crystal & symmetry & case & method & remark & result \\
\hline
CuAu-ordered Ga$_{2}$PAs & - & at the lattice parameters of Al$_{2}$PAs & GFN1-xTB (tight binding) & - & Hill-averaged shear modulus G$_{H}$ 37.62 GPa; E$_{VRH}$ 99.35 GPa; second-order elastic constant C$_{11}$ 151.2 GPa; second-order elastic constant C$_{12}$ 50.68 GPa; second-order elastic constant C$_{13}$ 75.43 GPa; second-order elastic constant C$_{33}$ 124.2 GPa \\
NbZr$_{2}$HfO$_{8}$ & Pmm2, no. 25 & - & PET-OMat-S (machine-learned potential) & - & Hill-averaged shear modulus G$_{H}$ 43.15 GPa; E$_{VRH}$ 119.2 GPa \\
CuAu-ordered Ga2AsSb & P-4m2 & - & DFT (PBEsol) & doubtful & Hill-averaged shear modulus G$_{H}$ 32.11 GPa; E$_{VRH}$ 81.59 GPa; second-order elastic constant C$_{11}$ 102.0 GPa; second-order elastic constant C$_{12}$ 32.81 GPa; second-order elastic constant C$_{13}$ 42.27 GPa; second-order elastic constant C$_{33}$ 94.18 GPa \\
NiCo$_{2}$Ru & P4/mmm, no. 123 & - & PET-OMat-S (machine-learned potential) & not the ground state & Hill-averaged shear modulus G$_{H}$ 108.9 GPa; E$_{VRH}$ 270.2 GPa; second-order elastic constant C$_{11}$ 348.5 GPa; second-order elastic constant C$_{12}$ 62.92 GPa; second-order elastic constant C$_{13}$ 130.5 GPa; second-order elastic constant C$_{33}$ 226.2 GPa \\
MgHg4Se3Te2 & R3m & - & PET-OMat-S (machine-learned potential) & - & Hill-averaged shear modulus G$_{H}$ 13.53 GPa; E$_{VRH}$ 36.25 GPa; second-order elastic constant C$_{11}$ 61.92 GPa; second-order elastic constant C$_{12}$ 29.24 GPa; second-order elastic constant C$_{13}$ 23.63 GPa; second-order elastic constant C$_{33}$ 62.50 GPa \\
Sc$_{3}$InO$_{6}$ & R3, no. 146 & - & SevenNet-0 (machine-learned potential) & - & Hill-averaged shear modulus G$_{H}$ 66.78 GPa; E$_{VRH}$ 176.4 GPa; second-order elastic constant C$_{11}$ 271.5 GPa; second-order elastic constant C$_{12}$ 141.2 GPa; second-order elastic constant C$_{13}$ 110.6 GPa; second-order elastic constant C$_{33}$ 221.5 GPa \\
Li3AuCl4 & I4/mmm & - & PET-OMat-S (machine-learned potential) & - & Hill-averaged shear modulus G$_{H}$ 10.01 GPa; E$_{VRH}$ 27.18 GPa; second-order elastic constant C$_{11}$ 54.74 GPa; second-order elastic constant C$_{12}$ 42.26 GPa; second-order elastic constant C$_{13}$ 23.28 GPa; second-order elastic constant C$_{33}$ 29.39 GPa \\
Zn$_{2}$NiO$_{3}$ & Cm, no. 8 & - & SevenNet-l3i5 (machine-learned potential) & not the ground state & Hill-averaged shear modulus G$_{H}$ 14.57 GPa; E$_{VRH}$ 41.80 GPa; maximum phonon frequency at Γ (simulation cell) 454.3 cm-1; ν$_{H}$ 0.435; longitudinal sound velocity v$_{l}$ (polycrystalline) 4.891 km s⁻¹; polycrystalline shear wave velocity 1.659 km s⁻¹ \\